Calculations on a Zn atom (bonded to 4 O; 3.94 Å from the defect) at an O vacancy holding one H (charge -1; as H on metal; the missing O was bonded to 2 In and 2 Zn; nearest metals Zn at 1.7 Å, In at 1.8 Å, Zn at 2.0 Å, In at 2.4 Å and In at 3.5 Å) in amorphous 2:1:3 indium-gallium-zinc oxide with LAK on r²SCAN geometries (remark: such values missed their lab check; a learned potential made the glass; it may ionize in a larger cell; metals trap two of the electrons, and in HSE06 such forms are almost never as stable as charge +1) yield a C_Q(⁶⁷Zn) of -20.1 MHz.
Calculations on a Zn atom (bonded to 4 O; 3.90 Å from the defect) at interstitial H (charge -1; as a hydroxyl; nearest metals Zn at 2.4 Å, Ga at 2.6 Å, In at 2.7 Å, In at 2.8 Å and Ga at 3.0 Å) in amorphous 2:3:1 indium-gallium-zinc oxide with LAK on r²SCAN geometries (remark: such values missed their lab check; a learned potential made the glass; it may ionize in a larger cell; metals trap two of the electrons, and in HSE06 such forms are almost never as stable as charge +1; the sign means little, as η is near 1) yield a C_Q(⁶⁷Zn) of 15.5 MHz.
Calculations on a Zn atom (bonded to 4 O; 2.05 Å from the defect) at an O vacancy with one H 3.6 Å away (charge -1; as H on metal; the missing O was bonded to 1 In and 3 Zn; the metals nearest to the vacant site are In at 2.0 Å, Zn at 2.1 Å, In at 2.4 Å, In at 2.6 Å and Zn at 3.1 Å) in a-InZnO (In:Zn = 1:1) with LAK on r²SCAN geometries (remark: such values missed their lab check; a learned potential made the glass; it may ionize in a larger cell; metals trap two of the electrons, and in HSE06 such forms are almost never as stable as charge +1) yield a C_Q(⁶⁷Zn) of 18.5 MHz.
With HSE06 on r²SCAN geometries, we obtain for a Zn atom (bonded to 4 O at 1.89 to 2.09 Å) in amorphous Ga-Zn oxide (Ga:Zn = 1:2) (defect-free, quenched sample 4) (remark: such values missed their lab check; a learned potential made the glass) a C_Q(⁶⁷Zn) of 25.4 MHz.
With HSE06 on r²SCAN geometries, we obtain for a Zn atom (bonded to 4 O; 2.72 Å from the defect) at an O vacancy (charge 0; the missing O was bonded to 1 Ga and 3 Zn; nearest metals Ga at 1.5 Å, Zn at 1.6 Å, Zn at 2.7 Å, Zn at 2.8 Å and Zn at 3.1 Å) in a-GaZnO (Ga:Zn = 1:5) (remark: such values missed their lab check; a learned potential made the glass) a C_Q(⁶⁷Zn) of 37.3 MHz.
With LAK on r²SCAN geometries, we obtain for a Zn atom (bonded to 4 O; 3.61 Å from the defect) at an O vacancy (charge 0; the missing O was bonded to 1 Ga and 3 Zn; nearest metals Zn at 1.6 Å, Ga at 1.6 Å, Zn at 1.8 Å, Ga at 3.0 Å and Zn at 3.0 Å) in a-GaZnO (Ga:Zn = 1:1) (remark: such values missed their lab check; a learned potential made the glass; the sign means little, as η is near 1) a C_Q(⁶⁷Zn) of -12.2 MHz.
Calculations on a Zn atom (bonded to 5 O; 3.33 Å from the defect) at two interstitial H from a split H2 (charge 0; as one H on metal and a hydroxyl; the metals nearest to either H are Zn at 1.7 Å, Zn at 1.7 Å, Zn at 2.3 Å, Zn at 2.4 Å and Zn at 2.6 Å) in amorphous In-Zn oxide (In:Zn = 1:5) with LAK on r²SCAN geometries (remark: such values missed their lab check; a learned potential made the glass) yield a C_Q(⁶⁷Zn) of 26.3 MHz.
Calculations on a Zn atom (bonded to 4 O; 3.29 Å from the defect) at an O vacancy holding one H (charge -1; as H on metal; the missing O was bonded to 1 Ga and 3 Zn; nearest metals Zn at 1.7 Å, Ga at 2.1 Å, Zn at 2.5 Å, Zn at 2.8 Å and In at 2.8 Å) in amorphous 2:1:2 indium-gallium-zinc oxide with LAK on r²SCAN geometries (remark: such values missed their lab check; a learned potential made the glass; it may ionize in a larger cell; metals trap two of the electrons, and in HSE06 such forms are almost never as stable as charge +1) yield a C_Q(⁶⁷Zn) of -22.5 MHz.